First-principles data

As measured, unstrained Mg2SiO4 (forsterite, Pnma) has a band gap of 8.7 eV (300 K, normal-incidence specular reflectance). According to WC, cubic magnesium orthosilicate (No. 227) (+2.4% uniaxial strain along [001], other dimensions held) has a computed band-gap energy of 4.56 eV.
According to GGA-PBEsol, tetragonal Hf$_2$CuAl (No. 123) (on the lattice of Ti2CuAl) has a C$_{13}$ of 181.2 GPa, a C$_{33}$ of 307.2 GPa, a C$_{44}$ of 138.2 GPa, a Drude plasma energy ħω_p averaged over directions of 4.788 eV, an intraband plasma frequency ω$_p$ (E ∥ ab) of 5.270 eV and an orientationally averaged ρλ figure of merit of 12.21 10⁻¹⁶ Ω m².